Crystal, Space group, Case, Method, Remark, Result, expt.
CuC2N3, #62, pressurized to 12 GPa, DFT (PBEsol), -, atomic volume 10 Å³/atom, -
CsReCl6, #166, -, DFT (PBEsol), -, total magnetic moment per atom 0.2 μB per atom, -
rhombohedral BiFeO3, #161, -, PBEsol+SOC, -, total magnetic moment per atom 0.0 μB per atom, "BiFeO3 (perovskite): saturation moment per atom = 0.01 μB (in a saturating field, 5 K, weak ferromagnetism of canted antiferromagnet, epitaxial film, SQUID magnetometry)"
RuCu2, #164, -, DFT (PBEsol), -, computed bandgap 0.0 eV, -
MnAu2Al, #47, using the MnAu2Ga cell parameters, DFT (PBEsol), -, total magnetic moment per atom 0.0 μB per atom, "unstrained MnAu2Al (L2_1, Fm-3m): saturation moment per atom = 1.05 μB"
TaNb2Cr4Mo, Pmmm, -, DFT (PBEsol), -, DOS within ~0.2 eV of E_F 0.654 states/eV per atom; shear modulus (VRH average) 86.63 GPa; polycrystalline Young's modulus (Hill) 231.0 GPa; Voigt-Reuss-Hill Poisson ratio ν_VRH 0.333; aggregate compressional wave velocity V_P 5.929 km s⁻¹; transverse elastic wave velocity in the polycrystal 2.965 km s⁻¹, -
Fe3InSn2, #191, pressurized to 4 GPa, DFT (PBEsol), -, lattice parameter along the a axis 5.189 angstrom; c lattice constant 4.298 angstrom; crystallographic density D_x 8.611 g cm⁻³; average nearest-neighbor distance 2.603 angstrom; shortest bond length from In to its first coordination sphere 2.595 angstrom; d_max from In to its first coordination shell 2.595 angstrom, -
Cd2In3MnS8, #166, -, SevenNet-l3i5 (machine-learned potential), -, bulk modulus B 62 GPa, -
Cr3GaTiSe8, #160, ++− spin pattern, DFT (PBEsol), -, total magnetic moment per atom 0.2 μB per atom, -
Pb4H6Cl10Si4, P-1, -1.2% uniaxial strain along [100], r2SCAN+D3(BJ), -, "E_strain 0.191 meV/atom; σ (uniaxial, tension positive) -0.180 GPa", -
Hf2TiTe6, #12, -, DFT-LDA, -, computed bandgap 0.0 eV, -
Y2Co2O5, #84, -, PBEsol+DMFT, -, largest long-lived d-shell local moment in the paramagnetic state 0.983 μ_B; largest instantaneous d-shell magnetic moment 1.542 μ_B; quasiparticle mass enhancement 3.333, -
LaSnSbO6, #162, -, HSE06 hybrid DFT, -, computed bandgap 3.7 eV, -
Sr2PtGe, #160, -, HSE06 hybrid DFT, -, computed bandgap 0.0 eV, -
ordered HgGeAs1.5P0.5, #5, using the Cd2Ge2As3P cell parameters, r2SCAN meta-GGA, -, average nearest-neighbor distance 2.436 angstrom; average distance from the Hg site to its 4 nearest neighbors 2.624 angstrom, -
SnZnSSe, #156, "biaxially strained by +3% in the (0001) plane, cell otherwise fixed", evGW0@r2SCAN, -, computed bandgap 1.6 eV, -
TaHfW2, #225, -, r2SCAN meta-GGA, -, ΔH_f 0.1 eV/atom, -
FeCo2PtNi4, #47, -, r2SCAN meta-GGA, -, atomic volume 11 Å³/atom, -
In5GaN5As, #8, "(001) biaxial strain, ε = -1%", r2SCAN meta-GGA, -, atomic volume 16 Å³/atom, -
SrNbF6, #225, -, r2SCAN meta-GGA, -, atomic volume 21 Å³/atom, -
Mn5Co6Zn, #65, -, BEEF-vdW, -, total magnetic moment per atom 1.6 μB per atom, -
TlAgMnSnI6, R3, -, r2SCAN meta-GGA, -, atomic volume 38 Å³/atom, -
tetragonal InTe, #140, +0.8% [001] uniaxial strain, SCAN, -, median photon energy hν for optical transitions 3.150 eV, -
Zn2GaSn, #51, -, DFT-LDA, doubtful, DOS within ~0.2 eV of E_F 0.352 states/eV per atom, -